Simulation summary

tetragonal ordered Sr0.5Ca1.5Zn [P4mm], (110)-oriented surface, film thickness 10.5 Å by PBEsol -> work function 2.92 eV
Sr2Au4ZnAl3 [P-4m2] by PET-OMat-S (machine-learned potential) -> bulk modulus 69 GPa
HfAg [P4/nmm], (001) surface, 13.1 Å film by GAM -> work function 3.79 eV
Ti4In, (010) film, about 8 Å thick ({001} on the underlying tetragonal axes), with Sn for the outermost In by r2SCAN -> calculated band gap 0.00 eV
monoclinic arsenic trioxide [P2_1], nanosheet, 1-layer slab by MACE-MPA-0+D3(BJ) (machine-learned potential) -> cleavage energy 0.42 J/m²
SrCrMn2F8 [Cmmm], (100) surface, 10.5 Å film by MS0 (remark: not the ground state; doubtful: it includes the strain energy of another functional's geometry) -> surface energy -0.06 J/m²
rhombohedral PtPdSi4 [R-3m], (11-20)-oriented surface, film thickness 8.2 Å by r2SCAN -> work function 4.68 eV
HfRhSn [P-62c], neutral Sn vacancy, 36-atom cell, from the pure elements by LAK (remark: doubtful: it includes the strain energy of another functional's geometry) -> formation energy 2.11 eV
gamma′-trinickel aluminide [Pm-3m], Ge incorporated on the Ni sublattice (GeNi), on 1 of 24 sublattice sites by r2SCAN -> substitution energy -0.26 eV
orthorhombic TiRh2Al8 [Immm] by r2SCAN -> lattice constant a 3.929 Å, lattice constant b 7.479 Å, lattice constant c 11.45 Å
tetragonal MgCu5Ga2 [P4/mmm] by LDA -> density of states within about 0.4 eV of the Fermi level 0.248 states/eV per atom
triclinic Tl2Cu2ZrS4 [P-1], P incorporated on the S sublattice (PS) (3-fold site), on 1 of 12 sublattice sites by MACE-MPA-0 (machine-learned potential) -> substitution energy 1.45 eV